Calculated properties

V_Pt at I4/mmm Pt₂Si(110) surfaces terminated by Si, unreconstructed surface, lowest-energy termination
functional: RPBE
remark: not checked against measurements
ΔEf^eff vs. stoichiometric bulk at 300 °C: 0.48 eV